Compound  Symmetry  System  Method  Computed band gap [eV]
Sc2C3N6  C2/m  -  r²SCAN  2.06
ScAlN2  P3m1  under 10 GPa pressure  PBE0  3.72
Sr2InO3Cl  P4/nmm  on the lattice of Ba2InO3Cl  HSE  3.43
BaYZn4  Immm  -  vdW-DF3-opt2  0.00
NaTlTeSe4  Cm  -  HSE  1.14
SrCu2O3  Pmmn  -1% [001] uniaxial strain  HSE  0.00
CuGa3As2Te2  P-4m2  biaxially strained by +1% in the (110) plane, cell otherwise fixed  HISS  1.18
Ga3Al2AsSb4  Imm2  -1.5% [010] uniaxial strain  HSE  0.96
La2FeNiO6  R-3  -  rVV10  0.00
MgScIrPt  F-43m  -  r2SCAN+rVV10  0.00
Co4PtNi  P6/mmm  under 3 GPa pressure  GGA-PBEsol  0.00
C5Sb4  R3c  -  PBEsol+D3(BJ)  0.00